Computed values

Nb5S4 (I4/m), (1 3 0) surface by r²SCAN → E_vac − EF 3.80 eV
La3Ca2Ge3 (P6_3/mcm), (11-20) surface by r²SCAN → E_vac − EF 2.68 eV
VRu3Ir2 (Cmcm), (010) surface by r²SCAN → E_vac − EF 4.94 eV
Pd2Se (Pnma), (2 1 1) surface by r²SCAN → E_vac − EF 5.10 eV
Th2MnN3 (Immm), (0 0 1) surface by r2SCAN+rVV10 → E_vac − EF 2.57 eV
ScNi3Cu2 (Cmmm), (130) surface, no spin by r²SCAN → E_vac − EF 4.47 eV
Ag5Ba6 (Immm), (0 0 1) surface by r²SCAN → E_vac − EF 2.18 eV
Cu3Au-type SnPt3, (1 1 1) surface by GGA-PBEsol → E_vac − EF 5.22 eV
AlLaN (P4/nmm), (1 1 0) surface by r2SCAN+rVV10 → E_vac − EF 2.46 eV
Cu2CaBa2Si2 (R-3m), (0001) surface by r2SCAN+rVV10 → E_vac − EF 2.86 eV
Nb5Ru3O16 (P-42_1m), (1 0 1) surface by r²SCAN → E_vac − EF 5.45 eV
LaNi5 (P6/mmm), (11-21) surface by DFT-LDA → E_vac − EF 4.18 eV [expt.: LaNi5 (phase not stated): work function 3.47 eV (1200 to 1450 K, thermionic, at maximum emission current, thermionic emission)]
Sn3Ni20B6 (Fm-3m), (1 0 0) surface, no spin by r²SCAN → E_vac − EF 4.72 eV
Pt2LaSi (I4_1/amd), (1 1 8) surface by r²SCAN → E_vac − EF 3.70 eV
ZnCa2LiN (P4/mmm), (1 1 0) surface by r²SCAN → E_vac − EF 3.03 eV
AlTiAu2 (Fm-3m), (1 1 1) surface by r²SCAN → E_vac − EF 4.63 eV
MgZn2-type Os2Pr, (10-10) surface by r2SCAN+rVV10 → E_vac − EF 2.82 eV
Ti4GdC2O4 (P2/c), (1 0 1) surface by r²SCAN → E_vac − EF 2.40 eV
Pt4ThK (F-43m), (1 0 0) surface by r²SCAN → E_vac − EF 2.53 eV
Hf2N (I4_1/amd), (0 0 1) surface by r²SCAN → E_vac − EF 3.39 eV
Li5Si2 (R-3m), (10-11) surface by r2SCAN+rVV10 → E_vac − EF 2.52 eV
AlFe3 (P4/mmm), (1 0 3) surface by r²SCAN → E_vac − EF 4.43 eV
NiV3 (Pm-3n), (3 2 1) surface by r²SCAN → E_vac − EF 3.95 eV
Mg3Sc2Si3 (P6_3/mcm), (10-13) surface by r²SCAN → E_vac − EF 3.70 eV
ScPb2 (P6222), (10-10) surface by r²SCAN → E_vac − EF 3.85 eV
SnAu4Pd5 (Cmmm), (1 3 1) surface by GGA-PBEsol → E_vac − EF 5.00 eV
Nb6O (Fddd), (0 1 1) surface by r²SCAN → E_vac − EF 3.54 eV
Li4Pt7As6 (Im-3m), (211) surface by r²SCAN → E_vac − EF 4.31 eV
Al3Co (P6_3/mmc), (10-13) surface, no spin by r²SCAN → E_vac − EF 4.40 eV
Zr2BN (P6_3/mmc), (0001) surface by r²SCAN → E_vac − EF 4.61 eV
CaF2-type NiSi2, (3 1 1) surface, no spin by r²SCAN → E_vac − EF 4.98 eV [expt.: NiSi2 (Fm-3m): work function 5.03 eV]
Rh5Ge3 (R-3m), (01-12) surface by r²SCAN → E_vac − EF 4.53 eV